Simulation summary

We ran DFT (r2SCAN) on the Pd2Se3(0001) surface (R-3c) (5.5 Å thick film) and found that its surface energy is 0.6 J/m2.
When the fcc Rh(001) surface (13.2 Å thick film) is calculated with MEAM (force field), the surface energy is 2.9 J/m2.
When the TaRu3(0001) surface (P6_3/mmc) (6.5 Å thick film) is calculated with DFT (PBEsol), the surface energy is 2.7 J/m2.
When the Hf3NbCN2(100) surface (Imm2) (11.1 Å thick film) is calculated with MACE-MPA-0 (machine-learned potential), the surface energy is 1.6 J/m2.
When the Zr2TiRuN4(010) surface (P2_1/m) (6.4 Å thick film) is calculated with hybrid DFT (HSE06) (remark: doubtful: it includes the strain energy of another functional's geometry), the surface energy is 2.5 J/m2.
We ran EAM (force field) on the Ti2Al3(110) surface (P4/m) (13.3 Å thick film) and found that its surface energy is 1.5 J/m2.
When the Hf2PdCu(110) surface (P4/mmm) (6.9 Å thick film) is calculated with HISS (remark: doubtful: it includes the strain energy of another functional's geometry), the surface energy is 1.8 J/m2.
When the Sr3Pd2As3(001) surface (Cmcm) (7.9 Å thick film) is calculated with DFT (r2SCAN), the surface energy is 0.8 J/m2.
Experimentally, V (bcc, Im-3m) has a mean surface energy of 2.5 J/m². When the V(001) surface (Fd-3m) (8.0 Å thick film) is calculated with DFT (PBEsol), the surface energy is 3.0 J/m2.
When the (100) surface of Ag4Cu3 (C2/m) (9.4 Å film) is calculated with r²SCAN+SOC, the surface energy is 1.2 J/m2.
We ran LAK on the ordered InP0.5As0.5(010) surface (Pmc2_1) (21.9 Å thick film) (remark: doubtful: it includes the strain energy of another functional's geometry) and found that its surface energy is 0.5 J/m2.
When the AuCu2(110) surface (I4/mmm) (10.8 Å thick film) is calculated with hybrid DFT (HSE06) (remark: doubtful: it includes the strain energy of another functional's geometry), the surface energy is 1.1 J/m2.
When the ordered Cd0.4Zn0.6Se(11-20) surface (R3m) (8.2 Å thick film) is calculated with DFT (PBEsol), the surface energy is 0.3 J/m2.
We ran SevenNet-0 (machine-learned potential) on the MoAlSb(100) surface (I4mm) (5.2 Å thick film) and found that its surface energy is 0.9 J/m2.
We ran hybrid DFT (HSE06) on the CoGaGe(001) surface (P4/nmm) (10.9 Å thick film) (remark: doubtful: it includes the strain energy of another functional's geometry) and found that its surface energy is 1.3 J/m2.
When the SrAu6Ge(11-20) surface (R-3m) (10.3 Å thick film) is calculated with HISS (remark: doubtful: it includes the strain energy of another functional's geometry), the surface energy is 0.8 J/m2.
We ran GAM on the Ru2Rh2NiAl5(110) surface (P4mm) (8.4 Å thick film) (remark: doubtful: it includes the strain energy of another functional's geometry) and found that its surface energy is 2.5 J/m2.
When the HgGeSb2(110) surface (I-42d) (11.2 Å thick film) is calculated with r²SCAN+SOC (remark: doubtful: it includes the strain energy of another functional's geometry), the surface energy is 0.4 J/m2.
We ran vdW-DF2 on the La3Pt2NiZnSn2(010) surface (Amm2) (12.9 Å thick film) (remark: doubtful: it includes the strain energy of another functional's geometry) and found that its surface energy is 0.8 J/m2.
We ran MACE-MPA-0 (machine-learned potential) on the (10-10) surface of Ni2Si (P-62m) (11.1 Å film) and found that its surface energy is 2.3 J/m2.
When the (101) surface of Ta2Nb2Ru (I4/mmm) (9.4 Å film) is calculated with DFT (r2SCAN), the surface energy is 2.9 J/m2.
We ran SevenNet-0 (machine-learned potential) on the TiTaMo2(001) surface (Cmcm) (6.7 Å thick film) and found that its surface energy is 2.6 J/m2.
When the BeCd2ZnS4(11-20) surface (R3m) (9.6 Å thick film) is calculated with DFT (r2SCAN), the surface energy is 0.3 J/m2.
When the Sc2AgGa2(010) surface (C2/m) (4.2 Å thick film) is calculated with rMS-RPBEl (remark: doubtful: it includes the strain energy of another functional's geometry), the surface energy is 1.4 J/m2.
When the PdAuBi6(11-20) surface (R-3) (10.5 Å thick film) is calculated with DFT (LDA) (remark: doubtful: it includes the strain energy of another functional's geometry), the surface energy is 0.7 J/m2.
When the ordered ZnSn0.5Si0.5N2(010) surface (Pmn2_1) (11.2 Å thick film) is calculated with r²SCAN+D3(BJ)-ATM, the surface energy is 1.4 J/m2.
When the Fe4PtNi(110) surface (Pmmm) (6.2 Å thick film) is calculated with hybrid DFT (HSE06) (remark: doubtful: it includes the strain energy of another functional's geometry), the surface energy is 1.8 J/m2.
We ran hybrid DFT (HSE06) on the Sr2CaAg3(10-10) surface (P-3m1) (9.3 Å thick film) (remark: doubtful: it includes the strain energy of another functional's geometry) and found that its surface energy is 0.6 J/m2.
We ran TM on the Sr2Pd2Ag(100) surface (P4/mbm) (18.5 Å thick film) (remark: doubtful: it includes the strain energy of another functional's geometry) and found that its surface energy is 0.9 J/m2.
We ran PBEsol+SOC on the MnFe4Ni5(110) surface (P4/m) (3.9 Å thick film) and found that its surface energy is 2.8 J/m2.
When the SrNiAl2(11-20) surface (R3m) (8.4 Å thick film) is calculated with r²SCAN+rVV10, the surface energy is 1.2 J/m2.
When the ordered ZnS0.4Se0.2Te0.4(100) surface (I-4m2) (6.1 Å thick film) is calculated with DFT (PBEsol), the surface energy is 0.4 J/m2.